When palladium replacing gallium (Pd_Ga) in β-gallium sesquioxide (space group C2/m) (at the Ga site with 6 O neighbors (average distance 2.00 Å), spin moment 0 μB in the +1 charge state and 1 μB in the 0 charge state) is calculated with r²SCAN (remark: this method missed its lab check), the donor level (1+/0) above Ev is 1.76 eV and the donor level (1+/0) below Ec is 1.26 eV. We ran HSE on rhenium replacing zirconium (Re_Zr) in lead zirconate titanate 50/50 (Pb2ZrTiO6) (space group R3m) (remark: spin-orbit coupling matters here, and is left out; less sure for a partly filled d or f shell; a charge may not be stable; the host's gap is unsure) and found that its double acceptor level (1-/2-) above Ev is 3.43 eV and its double acceptor level (1-/2-) below Ec is 0.49 eV. We ran DD-r2SCAN on zinc replacing indium next to an interstitial hydrogen atom (Zn_In–H_i) in c-diindium trioxide (In sublattice position coordinated by 6 O atoms, mean separation 2.19 Å, total spin magnetization 1 μB (charge state +1), 0 μB (charge state 0), metastable state of the +1 defect) (remark: the host itself traps this carrier about as well) and found that its donor level (1+/0) above Ev is 0.83 eV and its donor level (1+/0) below Ec is 2.69 eV. When antisite aluminum on the nitrogen sublattice (Al_N) in aluminium nitride (AlN) (spin state with total moment 1 μB for defect charge +3 and 0 μB for defect charge +2, metastable form of the defect at charge +2) is calculated with HISS (remark: one charge is never the lowest (negative U); this method missed its lab check), the triple donor level (3+/2+) above Ev is 3.02 eV and the triple donor level (3+/2+) below Ec is 3.59 eV. When calcium replacing aluminum (Ca_Al) in Al8SbAs7 (space group F-43m) (ordered alloy, 16e site, 4 As neighbours at a mean 2.48 Å) is calculated with HSE (remark: may be too deep; not checked against measurements), the acceptor level (0/1-) above Ev is 0.11 eV and the acceptor level (0/1-) below Ec is 1.55 eV. When an interstitial silicon atom (Si_i) in GeAsSe (space group Pnna) is calculated with r2SCAN+rVV10 with HSE06 band edges (remark: a lower state may be missing; the guest may have taken a host atom's site; a charge may not be stable), the acceptor level (0/1-) above Ev is 1.61 eV and the acceptor level (0/1-) below Ec is 0.66 eV. We ran r²SCAN on interstitial Co in amorphous La2O3 (mean over the most stable site of each cell) (remark: not checked against measurements; a learned potential made the glass) and found that its double donor level (2+/1+) above Ev is 1.51 eV. We ran HSE on hydrogen ad-atom on a free-standing BiOCl sheet one layer thick (remark: the same atoms are lower as another defect; such values missed their lab check) and found that its acceptor level (0/1-) above Ev is 1.83 eV, its acceptor level (0/1-) below Ec is 1.94 eV and its vacuum-aligned ε(0/-1) is -6.35 eV. We ran HSE on antisite gallium on the arsenic sublattice next to an interstitial lithium atom (Ga_As–Li_i) in gallium monoarsenide (GaAs) (ground-state configuration in each charge state) and found that its acceptor level (0/1-) above Ev is 0.41 eV, its pressure derivative of the (0/-1) level position above the valence-band maximum is -1 meV/GPa and its pressure coefficient of EC − ε(0/-1) is 118 meV/GPa. We ran DD-RSH-CAM on an interstitial carbon atom (C_i) in t-zirconium(IV) oxide (remark: a lower state may be missing; this method missed its lab check) and found that its transition level (4+/2-) above Ev is 4.34 eV and its transition level (4+/2-) below Ec is 2.30 eV. We ran HSE on antimony replacing tellurium (Sb_Te) in Mg3CdTe4 (space group P-43m) (chemically ordered alloy) (remark: spin-orbit coupling matters here, and is left out; the host's gap may be too narrow; not checked against measurements) and found that its donor level (1+/0) above Ev is 0.56 eV, its donor level (1+/0) below Ec is 2.19 eV, its acceptor level (0/1-) above Ev is 0.92 eV and its acceptor level (0/1-) below Ec is 1.83 eV. When scandium replacing germanium (Sc_Ge) in α-quartz germanium(IV) oxide is calculated with HSE (remark: less sure for a partly filled d or f shell; the host's gap may be too narrow; not checked against measurements), the transition level (1+/1-) above Ev is 1.68 eV and the transition level (1+/1-) below Ec is 3.90 eV. We ran HSE on CH on Se's site in free-standing monolayer 1T-HfSe2 (remark: depends on the cell's size; a charge is only barely stable; such values missed their lab check) and found that its donor level (1+/0) above Ev is 0.13 eV, its donor level (1+/0) below Ec is 1.24 eV and its vacuum-aligned ε(+1/0) is -6.01 eV. When bromine replacing oxygen (Br_O) in tetragonal perovskite lead(II) titanate (site 1b, first coordination shell 1 × Ti, average site–Ti distance 1.76 Å) is calculated with HSE (remark: the host's gap is unsure; this method missed its lab check), the donor level (1+/0) above Ev is 2.40 eV and the donor level (1+/0) below Ec is 0.71 eV. We ran r²SCAN on copper replacing hafnium (Cu_Hf) in hafnon (hafnium(IV) silicate) (overall spin moment 1 μB when the defect charge is -2, 0 μB when it is -3) (remark: this method missed its lab check) and found that its triple acceptor level (2-/3-) above Ev is 4.43 eV and its triple acceptor level (2-/3-) below Ec is 1.57 eV. We ran HSE06 on r2SCAN geometries on interstitial Co in amorphous Ga2O3 (mean over the most stable site of each cell) (remark: not checked against measurements; a learned potential made the glass; this method may prefer other sites) and found that its triple donor level (3+/2+) above Ev is 1.14 eV. We ran r²SCAN on manganese replacing gallium next to tin replacing gallium (Mn_Ga–Sn_Ga) in gallium mononitride (GaN) (ground-state configuration in each charge state) (remark: not checked against measurements) and found that its donor level (1+/0) above Ev is 1.06 eV, its pressure derivative of the (+1/0) level position above the valence-band maximum is 13 meV/GPa and its pressure coefficient of EC − ε(+1/0) is 23 meV/GPa. When carbon replacing aluminum next to chlorine replacing oxygen (C_Al–Cl_O) in sapphire (aluminum(III) oxide) (ground-state configuration in each charge state) is calculated with r²SCAN (remark: not checked against measurements), the double donor level (2+/1+) above Ev is 3.13 eV, the pressure derivative of the (+2/+1) level position above the valence-band maximum is -26 meV/GPa and the pressure coefficient of EC − ε(+2/+1) is 75 meV/GPa. When a substitutional selenium dopant next to an interstitial hydrogen atom (Se_Si–H_i) in elemental silicon (Si) (ground-state configuration in each charge state) is calculated with HSE, the donor level (1+/0) above Ev is 1.11 eV, the pressure derivative of the (+1/0) level position above the valence-band maximum is -6 meV/GPa and the pressure coefficient of EC − ε(+1/0) is -11 meV/GPa. When an interstitial nitrogen atom (N_i) in MgZn7Se8 (space group F-43m) (chemically ordered alloy) is calculated with HSE (remark: a lower state may be missing; the host's gap may be too narrow; this method missed its lab check), the donor level (1+/0) above Ev is 0.62 eV, the donor level (1+/0) below Ec is 1.88 eV, the acceptor level (0/1-) above Ev is 1.68 eV and the acceptor level (0/1-) below Ec is 0.81 eV. We ran r²SCAN on interstitial Rh in amorphous Na2Si2O5 (mean over the most stable site of each cell) (remark: not checked against measurements; a learned potential made the glass) and found that its double donor level (2+/1+) above Ev is 1.76 eV and its transition level (1+/1-) above Ev is 2.90 eV. We ran G₀W₀@r2SCAN + r2SCAN relaxation energies on beryllium replacing zirconium (Be_Zr) in hafnium zirconate (HfZrO4) (space group P-1) (chemically ordered alloy) (remark: the host's gap may be too narrow; the carriers probably lie mostly on the host's atoms; not converged with the cell's size; not checked against measurements) and found that its double donor level (2+/1+) above Ev is 1.09 eV. When antisite carbon on the silicon sublattice next to magnesium replacing silicon (C_Si–Mg_Si) in 4H-carborundum (ground-state configuration in each charge state) is calculated with r²SCAN (remark: the spin is unsure; its two charges lie on unlike sites or axes; not checked against measurements), the acceptor level (0/1-) above Ev is 0.66 eV, the pressure derivative of the (0/-1) level position above the valence-band maximum is -31 meV/GPa and the pressure coefficient of EC − ε(0/-1) is 33 meV/GPa. We ran HSE on K on Mo's site in 2H-MoSe2 (space group P63/mmc) (remark: a less sure level) and found that its acceptor level (0/1-) above Ev is 0.30 eV, its acceptor level (0/1-) below Ec is 1.11 eV, its double acceptor level (1-/2-) above Ev is 0.79 eV and its double acceptor level (1-/2-) below Ec is 0.63 eV.